Simulation summary

formula & space group & method & result \\
\hline
hexagonal La$_3$Rh$_2$In$_3$Ge & P$\bar{6}$2m & r2SCAN & electrons per atom (filled shells, In 5s) 1.2; band centre from the Fermi level (filled shells, In 5s) -5.50 eV; electrons per atom (filled shells, In 5p) 1.8; band centre from the Fermi level (filled shells, In 5p) -2.48 eV; electrons per atom (filled shells, Ge 4s) 1.3; band centre from the Fermi level (filled shells, Ge 4s) -8.65 eV \\
tetragonal MgNiPdZn & I$\bar{4}$m2 & r2SCAN & electrons per atom (filled shells, Ni 3d) 9.1; band centre from the Fermi level (filled shells, Ni 3d) -1.45 eV; electrons per atom (filled shells, Pd 4d) 9.6; band centre from the Fermi level (filled shells, Pd 4d) -3.53 eV; electrons per atom (filled shells, Zn 3d) 10; band centre from the Fermi level (filled shells, Zn 3d) -7.32 eV \\
CeCrOS2 & C2/m & r2SCAN & electrons per atom (filled shells, O 2p) 4.7; band centre from the Fermi level (filled shells, O 2p) -4.88 eV; electrons per atom (filled shells, S 3p) 4.7; band centre from the Fermi level (filled shells, S 3p) -3.78 eV \\
tetragonal Rb$_2$CuF$_5$ & P4/mmm & r2SCAN & electrons per atom (filled shells, Rb 4p) 6.0; band centre from the valence band top (filled shells, Rb 4p) -7.36 eV; electrons per atom (filled shells, Cu 3d) 8.7; band centre from the valence band top (filled shells, Cu 3d) -3.36 eV; electrons per atom (filled shells, F 2p) 5.7; band centre from the valence band top (filled shells, F 2p) -1.90 eV \\
KTlAl2Cl8 & R-3 & r2SCAN+rVV10 & electrons per atom (filled shells, K 3p) 6.0; band centre from the valence band top (filled shells, K 3p) -11.11 eV; electrons per atom (filled shells, Tl 6s) 2.0; band centre from the valence band top (filled shells, Tl 6s) -2.24 eV; electrons per atom (filled shells, Tl 6p) 0.6; electrons per atom (filled shells, Al 3p) 1.5 \\
tetragonal Ag$_2$ZnGeTe$_4$ & I$\bar{4}$ & r2SCAN+rVV10 & electrons per atom (filled shells, Ge 4p) 2.4; electrons per atom (filled shells, Te 5s) 1.8; band centre from the valence band top (filled shells, Te 5s) -11.47 eV; electrons per atom (filled shells, Te 5p) 4.6; band centre from the valence band top (filled shells, Te 5p) -2.86 eV \\
orthorhombic VSi$_2$ & Fddd & r2SCAN & electrons per atom (filled shells, V 3d) 4.3; band centre from the Fermi level (filled shells, V 3d) -2.22 eV; electrons per atom (filled shells, Si 3p) 2.8; band centre from the Fermi level (filled shells, Si 3p) -4.98 eV \\
monoclinic Fr$_2$H$_2$Po & C2/c & r2SCAN+rVV10 & electrons per atom (filled shells, H 1s) 1.0; band centre from the valence band top (filled shells, H 1s) -7.47 eV; electrons per atom (filled shells, Po 6p) 5.3; band centre from the valence band top (filled shells, Po 6p) -0.34 eV \\
hexagonal Sc$_2$Co$_{12}$Si$_7$ & P$\bar{6}$ & r2SCAN & electrons per atom (filled shells, Sc 3d) 1.9; band centre from the Fermi level (filled shells, Sc 3d) -2.47 eV; electrons per atom (filled shells, Co 3d) 8.0; band centre from the Fermi level (filled shells, Co 3d) -2.07 eV; electrons per atom (filled shells, Si 3p) 3.1; band centre from the Fermi level (filled shells, Si 3p) -4.14 eV \\
tetragonal RhAu$_4$ & I4/m & r2SCAN & electrons per atom (filled shells, Rh 4d) 8.6; band centre from the Fermi level (filled shells, Rh 4d) -1.45 eV; electrons per atom (filled shells, Au 5d) 9.7; band centre from the Fermi level (filled shells, Au 5d) -4.26 eV \\
Cs3SmEr2S6 & C2/m & r2SCAN+rVV10 & electrons per atom (filled shells, Cs 5p) 5.9; band centre from the valence band top (filled shells, Cs 5p) -8.01 eV; electrons per atom (filled shells, Sm 5d) 1.8; electrons per atom (filled shells, Er 5d) 1.8; electrons per atom (filled shells, S 3p) 4.9; band centre from the valence band top (filled shells, S 3p) -1.39 eV \\
tetragonal LaSc$_5$Al$_4$ & P4/mmm & r2SCAN & electrons per atom (filled shells, Al 3p) 2.4; band centre from the Fermi level (filled shells, Al 3p) -2.64 eV \\
Ba2Au4In2Ga & I4/mmm & r2SCAN & electrons per atom (filled shells, In 5p) 2.3; band centre from the Fermi level (filled shells, In 5p) -3.04 eV; electrons per atom (filled shells, Ga 4s) 1.3; band centre from the Fermi level (filled shells, Ga 4s) -6.83 eV; electrons per atom (filled shells, Ga 4p) 2.7; band centre from the Fermi level (filled shells, Ga 4p) -3.18 eV \\
tetragonal CaIr$_4$B$_4$ & P4$_2$/n & r2SCAN & electrons per atom (filled shells, Ir 5d) 7.9; band centre from the Fermi level (filled shells, Ir 5d) -4.04 eV; electrons per atom (filled shells, B 2p) 2.6; band centre from the Fermi level (filled shells, B 2p) -5.29 eV \\
orthorhombic Mg$_3$RhAu & Cmcm & r2SCAN & electrons per atom (filled shells, Rh 4d) 9.0; band centre from the Fermi level (filled shells, Rh 4d) -2.00 eV; electrons per atom (filled shells, Au 5d) 9.8; band centre from the Fermi level (filled shells, Au 5d) -5.35 eV \\
cubic Pu$_3$PbH & Pm$\bar{3}$m & r2SCAN & electrons per atom (filled shells, Pb 6p) 2.5; band centre from the Fermi level (filled shells, Pb 6p) -2.11 eV; electrons per atom (filled shells, H 1s) 0.9; band centre from the Fermi level (filled shells, H 1s) -5.56 eV \\
monoclinic Ca$_8$Zn$_2$Ga & C2/m & r2SCAN & electrons per atom (filled shells, Zn 3d) 10; band centre from the Fermi level (filled shells, Zn 3d) -6.96 eV; electrons per atom (filled shells, Ga 4s) 1.7; band centre from the Fermi level (filled shells, Ga 4s) -5.66 eV; electrons per atom (filled shells, Ga 4p) 3.8; band centre from the Fermi level (filled shells, Ga 4p) -1.10 eV \\
rock-salt KBr & - & r2SCAN+rVV10 & electrons per atom (filled shells, K 3p) 6.0; band centre from the valence band top (filled shells, K 3p) -11.42 eV; electrons per atom (filled shells, Br 4p) 5.8; band centre from the valence band top (filled shells, Br 4p) -0.50 eV \\
monoclinic EuInGe$_2$O$_7$ & C2 & r2SCAN & electrons per atom (filled shells, In 5p) 0.7; band centre from the valence band top (filled shells, In 5p) -3.35 eV; electrons per atom (filled shells, Ge 4s) 0.5; band centre from the valence band top (filled shells, Ge 4s) -7.12 eV; electrons per atom (filled shells, Ge 4p) 1.0; band centre from the valence band top (filled shells, Ge 4p) -3.96 eV \\
triclinic C$_{14}$H$_{14}$BrNO$_3$ & P$\bar{1}$ & r2SCAN+rVV10 & electrons per atom (filled shells, N 2p) 3.8; band centre from the valence band top (filled shells, N 2p) -6.18 eV; electrons per atom (filled shells, Br 4p) 5.1; band centre from the valence band top (filled shells, Br 4p) -2.09 eV \\
tetragonal LaAgInGa$_2$ & I$\bar{4}$m2 & r2SCAN & electrons per atom (filled shells, Ga 4p) 2.3; band centre from the Fermi level (filled shells, Ga 4p) -2.83 eV \\
tetragonal Ta$_3$Mn$_4$Al & P4/mmm & r2SCAN & electrons per atom (filled shells, Ta 5d) 4.0; band centre from the Fermi level (filled shells, Ta 5d) -2.82 eV; electrons per atom (filled shells, Mn 3d) 5.8; band centre from the Fermi level (filled shells, Mn 3d) -2.41 eV; electrons per atom (filled shells, Al 3p) 2.6; band centre from the Fermi level (filled shells, Al 3p) -3.57 eV \\
monoclinic Sc$_6$SbS$_5$ & C2/m & r2SCAN & electrons per atom (filled shells, Sc 3d) 1.9; band centre from the Fermi level (filled shells, Sc 3d) -3.42 eV; electrons per atom (filled shells, Sb 5s) 1.5; band centre from the Fermi level (filled shells, Sb 5s) -10.34 eV; electrons per atom (filled shells, Sb 5p) 4.1; band centre from the Fermi level (filled shells, Sb 5p) -3.04 eV \\
trigonal Rb$_2$CuVBr$_6$ & P$\bar{3}$m1 & r2SCAN+U+rVV10 & electrons per atom (filled shells, Rb 4p) 6.0; band centre from the Fermi level (filled shells, Rb 4p) -10.94 eV; electrons per atom (filled shells, Cu 3d) 9.8; band centre from the Fermi level (filled shells, Cu 3d) -1.13 eV; electrons per atom (filled shells, V 3d) 3.5; band centre from the Fermi level (filled shells, V 3d) -2.75 eV \\
monoclinic NiRh$_3$B$_2$ & C2/m & r2SCAN & electrons per atom (filled shells, Ni 3d) 8.8; band centre from the Fermi level (filled shells, Ni 3d) -2.11 eV; electrons per atom (filled shells, Rh 4d) 8.2; band centre from the Fermi level (filled shells, Rh 4d) -2.89 eV; electrons per atom (filled shells, B 2p) 2.4; band centre from the Fermi level (filled shells, B 2p) -4.50 eV \\
KU2Se6 & Immm & r2SCAN+rVV10 & electrons per atom (filled shells, K 3p) 6.0; band centre from the Fermi level (filled shells, K 3p) -14.09 eV; electrons per atom (filled shells, U 6d) 2.4; electrons per atom (filled shells, U 5f) 2.8; band centre from the Fermi level (filled shells, U 5f) -0.90 eV; electrons per atom (filled shells, Se 4p) 4.3 \\
rhombohedral Fe$_5$Cr(PO$_4$)$_6$ & R3 & r2SCAN+U & electrons per atom (filled shells, O 2p) 5.1; band centre from the valence band top (filled shells, O 2p) -3.55 eV \\
Y8AgGe5 & I-4 & r2SCAN & electrons per atom (filled shells, Ge 4p) 3.3; band centre from the Fermi level (filled shells, Ge 4p) -1.98 eV \\
monoclinic TlCdO(AsO$_4$) & C2/c & r2SCAN & electrons per atom (filled shells, Tl 6s) 0.8; band centre from the valence band top (filled shells, Tl 6s) -5.22 eV; electrons per atom (filled shells, Tl 6p) 0.7; band centre from the valence band top (filled shells, Tl 6p) -3.46 eV; electrons per atom (filled shells, Cd 4d) 9.9; band centre from the valence band top (filled shells, Cd 4d) -6.62 eV \\
monoclinic ordered CaI$_{1.5}$Cl$_{0.5}$ & C2/m & r2SCAN+rVV10 & electrons per atom (filled shells, I 5p) 5.7; band centre from the valence band top (filled shells, I 5p) -1.13 eV; electrons per atom (filled shells, Cl 3p) 5.8; band centre from the valence band top (filled shells, Cl 3p) -2.69 eV \\
orthorhombic K$_2$Ir(NH$_3$)Cl$_5$ & Pnma & r2SCAN & electrons per atom (filled shells, H 1s) 0.4; band centre from the valence band top (filled shells, H 1s) -8.05 eV; electrons per atom (filled shells, Cl 3p) 5.5; band centre from the valence band top (filled shells, Cl 3p) -2.92 eV \\
monoclinic Ca$_2$MnAlO$_6$ & P2$_1$/c & r2SCAN+U & electrons per atom (filled shells, Mn 3d) 4.8; band centre from the Fermi level (filled shells, Mn 3d) -3.76 eV; electrons per atom (filled shells, Al 3p) 0.6; band centre from the Fermi level (filled shells, Al 3p) -4.09 eV; electrons per atom (filled shells, O 2p) 5.1; band centre from the Fermi level (filled shells, O 2p) -2.34 eV \\